ytterbium beryllium phosphide YbBe2P2 (#164), temperature: 300, grain: 50, mass of: Yb, mass: 40.0; Boltzmann equation in PET-OMat, on a structure that the potential relaxed and DFT didn't, with Yb's mass set to 40; direction-averaged κL (50 nm grains, 300 K, MLIP phonon BTE, one element's mass altered): 11.70 W/(m·K)
HgCdS2 (I-42d), temperature: 300, grain: 50, mass of: Hg, mass: 112.4; Boltzmann equation in PET-MAD, on a structure that the potential relaxed and DFT didn't, with Hg's mass set to 112.4; direction-averaged κL (50 nm grains, 300 K, MLIP phonon BTE, one element's mass altered): 0.75 W/(m·K)